Calculated properties

| formula | space group | functional | mass density [g/cm³] | energy above the lowest-energy combination of other phases [meV atom⁻¹] | E_coh per atom [eV per atom] | total density of states (TDOS) at E_F [per eV per atom] |
|---|---|---|---|---|---|---|
| Pt₄PdMn₅ | P4/m | r²SCAN | 13.13 | 4 | 5.02 | 0.09 |